Crystal  Case  Method  Remark  Result
monoclinic HfO₂(-111) hydroxylated to 2.3 bridged and 2.3 terminal OH groups/nm²  C atom (in C8H8O2Ru; bonded to H, 2 C and Ru; one of 4 alike) of the adsorbed product of the step Ru(chd)(CO)3 → Ru(chd)(CO)2* + CO (chd = 1,3-cyclohexadiene), coverage 0.76 × 10¹⁴ cm⁻²  HSE06 ΔSCF on r2SCAN+rVV10 geometries  not checked against measurements; the product may have lower forms  core-level C 1s binding-energy shift (relative to C bonded to H, 2 C and Ru in gaseous Ru(chd)(CO)3, 1.43, 1.51 and 2.22 Å from its heavy neighbours) -0.80 eV
hydroxylated α-cristobalite SiO₂(101) (single silanols, 4.9 OH/nm²)  C atom (in a molecule with no bond to the surface; bonded to 3 H and C; one of 2 alike) of intact adsorbed SiMe3(NEt2), coverage 0.61 × 10¹⁴ cm⁻²  PBEsol ΔSCF on r2SCAN+rVV10 geometries  not checked against measurements  core-level C 1s binding-energy shift (relative to C bonded to 3 H and C in gaseous SiMe3(NEt2)) -0.05 eV
Ru(0001) slab with an ordered (2×2) overlayer of O adatoms in threefold hcp positions (¼ monolayer)  C atom (bonded to H, 2 C and Hf; one of 5 alike) of intact adsorbed HfCp(NMe2)3, coverage 0.99 × 10¹⁴ cm⁻²  RPBE ΔSCF on r2SCAN+rVV10 geometries  not checked against measurements  core-level C 1s binding-energy shift (relative to C bonded to H, 2 C and Hf in gaseous HfCp(NMe2)3, after adding the adsorbate-free surface's work function) -0.28 eV
hydroxylated α-Al2O3(0001), with 15.3 bridging OH per nm²  C atom (in C2H6AlO; bonded to 2 H, C and Al) of the adsorbed product of the step O-AlEt2* + H2O → O-AlEt(OH)* + C2H6 (earlier: AlEt3 monomer binds at O-H and loses Et as C2H6), coverage 0.73 per nm²  HSE06 ΔSCF on r2SCAN+rVV10 geometries  not checked against measurements; the product may have lower forms  core-level C 1s binding-energy shift (relative to C bonded to 2 H, C and Al in gaseous AlEt3) -1.49 eV